{"compound": "triclinic Hg3GeO4", "space_group": "No. 1", "method": "HSE06", "calculated direct gap E_g^dir [eV]": 3.51, "calculated band gap including spin-orbit coupling [eV]": 3.04}
{"compound": "tetragonal AgAl3As2Se2", "space_group": "No. 115", "method": "DD-RSH-CAM with spin-orbit coupling", "calculated energy gap [eV]": 2.40}
{"compound": "tetragonal Co8Ga", "space_group": "No. 139", "system": "helium in an interstitial position", "method": "r2SCAN", "binding energy of a single interstitial He atom [eV]": -4.70, "ΔV on adding one He atom [Å³]": 9.3, "net spin moment change of the simulation cell after inserting one helium atom [μB]": 0.49}
{"compound": "cubic BiRhSe", "space_group": "No. 198", "system": "(100)-oriented surface", "method": "r2SCAN", "specific surface energy [J/m^2]": 0.83}
{"compound": "orthorhombic La3PtSn", "space_group": "No. 62", "method": "r2SCAN+rVV10", "net spin moment [μB per atom]": 0.00}
{"compound": "orthorhombic Ga3SiCN3", "space_group": "No. 31", "method": "r2SCAN+rVV10", "G-modulus [GPa]": 132, "Young modulus [GPa]": 328}
{"compound": "BaMg2Ga2N4", "space_group": "P4/m", "method": "r2SCAN", "bulk modulus B_0 [GPa]": 128}
{"compound": "TaOsB", "space_group": "Pmma", "method": "r2SCAN+rVV10", "density [g/cm³]": 17.36, "signed distance to the hull of all other phases (positive above) [meV atom⁻¹]": 8, "cohesion energy [eV/atom]": 8.35, "density of states at the Fermi level [per eV per atom]": 0.46}